Simulation summary

niobium molybdenum aluminum carbide (Nb<sub>3</sub>Mo<sub>3</sub>Al<sub>2</sub>C<sub>4</sub>) (P-3m1, No. 164) by MACE-MPA-0 (machine-learned potential) -> heat of formation -0.33 eV per atom
YSi<sub>2</sub>TaO<sub>8</sub> (I-4m2, No. 119), neutral O vacancy (VO) (site 1 of 2), relative to the pure elements, supercell of 36 atoms by PBE -> E<sub>form</sub> 5.53 eV
hcp yttrium (P6<sub>3</sub>/mmc, No. 194), substitutional La (LaY), 1 in every 36 substituted by PBEsol -> substitutional energy 0.10 eV
ordered Y<sub>2</sub>Mg<sub>0.5</sub>Zn<sub>0.5</sub>Se<sub>4</sub> (F-43m, No. 216) by PBE -> V/N 27.8 Å³/atom
ordered Hf<sub>0.5</sub>Ti<sub>0.5</sub>O<sub>2</sub> (I4<sub>1</sub>/a, No. 88) by PET-OMat-S+D3(BJ) (machine-learned potential) -> V/N 10.6 Å³/atom
ordered Ba<sub>0.5</sub>Sr<sub>0.5</sub>SnO<sub>2</sub> (P2<sub>1</sub>, No. 4) by SevenNet-l3i5+D3(BJ) (machine-learned potential) -> incompressibility 44 GPa
CuVOTe (100) (P4/nmm, No. 129), 3.6 Å thick layer by PBEsol -> magnetic moment per atom 0.50 Bohr magnetons per atom
ordered AlP<sub>0.5</sub>As<sub>0.25</sub>Sb<sub>0.25</sub> (11-20) (R3m, No. 160), 10.1 Å thick layer by PBE -> electron affinity χ 4.52 eV